DFT results

RPBE//rev-vdW-DF2 predicts that the reaction Ru(EtCp)(dmpd)(g) + 19 O2(g) → Ru(s) + 14 CO2(g) + 10 H2O(g) (dmpd: 2,4-dimethylpentadienyl) (remark: this method missed its lab check, putting depositions too far uphill) has an electronic reaction energy of -77.59 eV, a reaction free energy with each gas at 1 bar (200 °C) of -79.56 eV, a reaction free energy with each gas at 1 bar (300 °C) of -80.06 eV and a reaction free energy with each gas at 1 bar (400 °C) of -80.57 eV. r²SCAN gives interstitial B in diamond-cubic Ge in Fd-3m (remark: the guest may have taken a host atom's site) a distance from the B atom to its nearest neighbour, Ge (charge +1) of 2.16 Å. r²SCAN gives monoclinic (P21/c) ZrO2 with Co on 9.38% of the cation sites and compensating vacancies on 4.69% of the O sites (stress-free, one quasi-random Zr29Co3O61 cell) (remark: not checked against measurements) a mean optical permittivity of 4.80. ωB97X-D3(BJ) predicts that the reactant complex of the gas-phase abstraction Ni(tmeda)Cl2 + OH → Ni(CH3N(CH3)CH2CHN(CH3)CH3)Cl2 + H2O (doublet; tmeda: tetramethylethylenediamine) (remark: spin-contaminated) has an entropy at 298 K and 1 bar relative to the separated reactants of -176.2 J/(mol K), a Ni-O distance (additional bond between the two reactants) of 1.81 Å, a Ni-O Mayer bond order (additional bond between the two reactants) of 0.91, a total Hirshfeld charge on the first reactant's atoms of 0.22 e and a net spin population on the first reactant's atoms of 1.04. HSE06 gives As_O in sinoite (disilicon dinitride oxide) (remark: a charge may not be stable; the host's gap may be too narrow; not checked against measurements) a transition level above valence band (+3/+2) of 0.55 eV, a transition level below conduction band (+3/+2) of 6.05 eV, a transition level above valence band (+2/+1) of 0.77 eV and a transition level below conduction band (+2/+1) of 5.82 eV. r²SCAN ΔSCF on r²SCAN+rVV10 geometries gives a C atom (bonded to 3 H and Si; one of 2 alike) of intact adsorbed SiMe2(NMe2)2 on bare monoclinic HfO2(-111) (coverage 0.76 per nm²) (remark: its lab check passed, but had no case like this; at best metastable, as a reacted form is lower) a core-level C 1s binding energy (from the vacuum level of the adsorbate-free surface, calibrated to one measured line) of 289.56 eV. rev-vdW-DF2 predicts that the reaction CH3CH(C)NCHCNCCH2* → CH3CH(C)NCHCNCCH* + H* on Ni(111) (remark: not checked against measurements) has a reaction energy (each species adsorbed separately) of -0.12 eV. HSE06-D3(BJ)//r²SCAN+rVV10 predicts that the reaction [C4H7O2]* + HfCp(NMe2)3 → NMe2* + [C4H7O2]Hf(C5H5)(NMe2)2 (HfCp(NMe2)3 = (cyclopentadienyl)tris(dimethylamido)hafnium) at a full inhibitor layer of butanoic acid (bound by nPrCOOH + OH* → C4H7O2* + H2O; 3.4 per nm²), less one molecule per cell, on amorphous SiO2 with 4.1 OH per nm² (1.45 nm² cell) (remark: not checked against measurements; one patch of a glass that a learned potential made; the by-product is still bonded; the slab has a lower form) has a reaction energy (from the separated reactants to an intermediate that still holds the by-product) of 0.39 eV. LDA on r²SCAN+rVV10 geometries predicts that an unsupported 6-cation-layer ZrO2 (-111) slab cleaved from the monoclinic P21/c phase (bare, doped with 1 Al for Zr and 1 interstitial H per 44 Å² cell, dopants in the second cation layer) (remark: the same calculation in r2SCAN+rVV10 missed its lab check) has a segregation energy from the film's middle (negative if favorable) of -0.205 eV per Al. HSE06 gives Ir_i in zinc-blende gallium monoarsenide (total spin moment of 1 μB in the +2 charge state and 2 μB in the +1 charge state) (remark: the spin is unsure) a mass-weighted displacement ΔQ between the charge states (+2/+1) of 2.09 amu^½ Å and a largest displacement of an atom between the charge states (+2/+1) of 0.08 Å. PBE0-D3(BJ) on r²SCAN+rVV10 geometries predicts that the reaction Hf-O + H2O → Hf-OH + H-O of one molecule with one Hf-O bond in amorphous-phase HfAl2O5 (for one 2.07 Å bond chosen for a low-energy transition state, attacked Hf bonded to 7 O, leaving O bonded to 2 Al and 1 Hf at 103° and 104° to that bond) (remark: the same calculation in r2SCAN+rVV10 missed its lab check on reaction energies; a learned potential made the glass; other bonds change too; the search is unsure in glasses with a metal; the attacked bond doesn't fully break; includes a lasting rearrangement of the glass) has a reaction energy (from the free gas and the empty glass, negative if favourable) of -0.80 eV. PBEsol on HSE06 geometries gives the mean line of the regular O atoms inside the amorphous Al2O3 in a stack of Al2O3/Ge(001) (remark: one small model of the interface) a standard deviation over atoms of the initial-state O 1s shift of 0.46 eV. harmonic transition-state theory on RPBE//rev-vdW-DF2 gives the reaction Mo(CH2CHCH2)Cp(CO)2* → Mo(CH2CHCH2)(CO)2* + (Cp)* on Mo(110) precovered with 11.4 H per nm² (1.75 nm² cell) (remark: a lower path may have been missed; only an estimate, as no saddle converged; may be too fast, as any rise to the separated fragments isn't counted; DFT didn't follow the whole path) a log10 of the reaction probability per collision from the gas (300 °C, if the layer doesn't block it) of -34.7. transition-state theory on HSE06-D3(BJ)//r²SCAN+rVV10 predicts that dimethylbis(methylcyclopentadienyl)hafnium adsorbed on OH-terminated amorphous Al2O3 (7.2 OH nm⁻²) (2.22 nm² of surface per supercell) (remark: not checked against measurements; includes a surface proton's move; one patch of a glass that a learned potential made; the slab has a lower form) has a Arrhenius activation energy of molecular desorption (250 °C) of 1.11 eV, a log10 of the rate constant of molecular desorption in s⁻¹ (150 °C) of 4.8, a log10 of the rate constant of molecular desorption in s⁻¹ (250 °C) of 7.3, a log10 of the rate constant of molecular desorption in s⁻¹ (350 °C) of 9.0 and a log10 of the rate constant of molecular desorption in s⁻¹ (450 °C) of 10.2. HSE06 gives Si_Cd in hawleyite (cadmium(II) sulfide) (remark: this charge state isn't settled) a distance from the Si atom to its nearest neighbour, S (charge +2) of 2.18 Å and a displacement of the Si atom from the lattice site (charge +2) of 0.01 Å. harmonic transition-state theory on optB88-vdW//rev-vdW-DF2 gives the loss of one I atom from adsorbed AlFI2 to the Al/Ni-terminated NiAl(110) surface, leaving AlFI* and I* (remark: the same calculation in rev-vdW-DF2 missed its lab check on barriers) a log10 of the backward rate constant in s⁻¹ (300 °C, per site at unit coverages) of 10.8 and a log10 of the reaction probability per collision from the gas (300 °C) of 0.0.